r²SCAN+rVV10 predicts that CaTi3Bi4 in Fmmm has a crystal density of 8.81 g/cm³, an energy relative to competing phases of -59 meV atom⁻¹, an energy of cohesion of 3.87 eV atom⁻¹ and a DOS at EF of 0.33 per eV per atom. DFT-r2SCAN gives Pd3Te2 in No. 155 a crystal density of 8.86 g/cm³, an energy of cohesion of 3.77 eV atom⁻¹ and a DOS at EF of 0.335 per eV per atom. As measured, Pd3Te2 (Rh3Te2 type, Cmcm) has a density of 9.87 g/cm³ (X-ray density, X-ray diffraction). DFT-r2SCAN predicts that Rh4Ni2Hf2B in No. 139 has a crystal density of 12.30 g/cm³, an energy relative to competing phases of -30 meV atom⁻¹, an energy of cohesion of 6.37 eV atom⁻¹ and a DOS at EF of 0.54 per eV per atom. DFT-r2SCAN predicts that Sc5Mo2 in C2/m has a crystal density of 4.62 g/cm³, an energy relative to competing phases of 210 meV atom⁻¹, an energy of cohesion of 4.27 eV atom⁻¹ and a DOS at EF of 1.16 per eV per atom. DFT-r2SCAN gives RuMgLaBaO6 in No. 216 a crystal density of 6.57 g/cm³, an energy relative to competing phases of 33 meV atom⁻¹ and an energy of cohesion of 5.74 eV atom⁻¹. DFT-r2SCAN predicts that PaPt3 in P63/mmc has a crystal density of 18.84 g/cm³, an energy relative to competing phases of -77 meV atom⁻¹, an energy of cohesion of 6.95 eV atom⁻¹ and a DOS at EF of 0.43 per eV per atom. r²SCAN+rVV10 gives Zr2Ba3O7 in No. 139 a crystal density of 6.13 g/cm³, an energy relative to competing phases of -1 meV atom⁻¹ and an energy of cohesion of 6.74 eV atom⁻¹. DFT-r2SCAN gives HfSc5C4 in No. 12 a crystal density of 4.82 g/cm³, an energy relative to competing phases of 21 meV atom⁻¹, an energy of cohesion of 6.38 eV atom⁻¹ and a DOS at EF of 0.19 per eV per atom. DFT-r2SCAN gives Mo2BiCsO8 in No. 13 a crystal density of 5.43 g/cm³, an energy relative to competing phases of -17 meV atom⁻¹ and an energy of cohesion of 5.14 eV atom⁻¹. DFT-r2SCAN gives Rh3Sm7 in No. 186 a crystal density of 8.36 g/cm³. DFT-r2SCAN gives ScPb2SbO6 in No. 15 a crystal density of 8.42 g/cm³, an energy relative to competing phases of 22 meV atom⁻¹ and an energy of cohesion of 4.98 eV atom⁻¹. r²SCAN+rVV10 predicts that Au2Se3O10 in No. 36 has a crystal density of 6.03 g/cm³, an energy relative to competing phases of 8 meV atom⁻¹ and an energy of cohesion of 3.48 eV atom⁻¹. DFT-r2SCAN gives Sc5Si2Te2 in Cmcm a crystal density of 4.39 g/cm³, an energy relative to competing phases of 175 meV atom⁻¹, an energy of cohesion of 4.67 eV atom⁻¹ and a DOS at EF of 0.59 per eV per atom. DFT-r2SCAN predicts that spinel Mg2GeO4 has a crystal density of 4.39 g/cm³, an energy relative to competing phases of -18 meV atom⁻¹ and an energy of cohesion of 5.23 eV atom⁻¹. When it is measured, the density is 4.389 g/cm³ (spinel, single crystal, 298 K). r²SCAN+rVV10 gives Ge2WO5 in P21/c a crystal density of 5.42 g/cm³, an energy relative to competing phases of 136 meV atom⁻¹ and an energy of cohesion of 5.60 eV atom⁻¹. DFT-r2SCAN predicts that Ir2YO6 in No. 162 has a crystal density of 8.43 g/cm³, an energy relative to competing phases of 70 meV atom⁻¹ and an energy of cohesion of 5.59 eV atom⁻¹. DFT-r2SCAN gives SnErLi in No. 186 a crystal density of 7.22 g/cm³, an energy relative to competing phases of -70 meV atom⁻¹ and a DOS at EF of 0.18 per eV per atom. DFT-r2SCAN predicts that Al2SrSi2 in No. 164 has a crystal density of 2.90 g/cm³, an energy relative to competing phases of -63 meV atom⁻¹, an energy of cohesion of 4.02 eV atom⁻¹ and a DOS at EF of 0.08 per eV per atom. r²SCAN+rVV10 predicts that Te2Se in No. 186 has a crystal density of 6.05 g/cm³, an energy relative to competing phases of 54 meV atom⁻¹ and an energy of cohesion of 2.51 eV atom⁻¹. DFT-r2SCAN gives MgSc2O in No. 166 a crystal density of 3.13 g/cm³, an energy relative to competing phases of 60 meV atom⁻¹, an energy of cohesion of 4.73 eV atom⁻¹ and a DOS at EF of 0.63 per eV per atom. r²SCAN+rVV10 predicts that Nd4Sr3O9 in No. 9 has a crystal density of 6.68 g/cm³ and an energy relative to competing phases of 26 meV atom⁻¹. DFT-r2SCAN gives Be2ZnS3 in No. 43 a crystal density of 3.10 g/cm³, an energy relative to competing phases of 18 meV atom⁻¹ and an energy of cohesion of 4.10 eV atom⁻¹. DFT-r2SCAN gives Bi3Sr5O in No. 140 a crystal density of 5.92 g/cm³, an energy relative to competing phases of 13 meV atom⁻¹ and an energy of cohesion of 3.62 eV atom⁻¹. r²SCAN+rVV10 predicts that Pd2LiSb in No. 225 has a crystal density of 9.09 g/cm³, an energy relative to competing phases of -26 meV atom⁻¹, an energy of cohesion of 3.94 eV atom⁻¹ and a DOS at EF of 0.38 per eV per atom.